Calculated properties

formula; space group; functional; result
MnVO3(SO4); P1, triclinic; r2SCAN+U+rVV10; "maximum magnetic moment on an individual atom 3.27 μB; saturation magnetisation μ_0M_s 0.00 T; ferromagnetic stabilization energy relative to the lowest competing magnetic order -3 meV per magnetic atom"
MnV2O6; C2/c, monoclinic; r2SCAN+U; "maximum magnetic moment on an individual atom 4.11 μB; saturation magnetisation μ_0M_s 0.46 T; ferromagnetic stabilization energy relative to the lowest competing magnetic order 3 meV per magnetic atom"
Rb6Fe2Ge5As7; Cm, monoclinic; DFT (r2SCAN); "maximum magnetic moment on an individual atom 3.08 μB; saturation magnetisation μ_0M_s 0.00 T; ferromagnetic stabilization energy relative to the lowest competing magnetic order -220 meV per magnetic atom"
Li2GaVO4; I-4m2; DFT (r2SCAN); "maximum magnetic moment on an individual atom 1.54 μB; saturation magnetisation μ_0M_s 0.33 T; magnitude of the spin polarization at the Fermi level 100 %; ferromagnetic stabilization energy relative to the lowest competing magnetic order 5.1 meV per magnetic atom"
LiMnSe2; P-6m2, hexagonal; DFT (r2SCAN); "maximum magnetic moment on an individual atom 4.07 μB; saturation magnetisation μ_0M_s 0.55 T; magnitude of the spin polarization at the Fermi level 58 %; ferromagnetic stabilization energy relative to the lowest competing magnetic order 37 meV per magnetic atom"
K4Mn3Br12; I4/m; DFT (r2SCAN); "maximum magnetic moment on an individual atom 4.17 μB; saturation magnetisation μ_0M_s 0.00 T; ferromagnetic stabilization energy relative to the lowest competing magnetic order -7 meV per magnetic atom"
Fe2MnGa; Cmcm; DFT (r2SCAN); "maximum magnetic moment on an individual atom 3.23 μB; saturation magnetisation μ_0M_s 1.89 T; magnitude of the spin polarization at the Fermi level 49 %; ferromagnetic stabilization energy relative to the lowest competing magnetic order 33 meV per magnetic atom"
LiCuMnTeO6; P1; r2SCAN+U; "maximum magnetic moment on an individual atom 3.29 μB; saturation magnetisation μ_0M_s 0.33 T; ferromagnetic stabilization energy relative to the lowest competing magnetic order -47.7 meV per magnetic atom"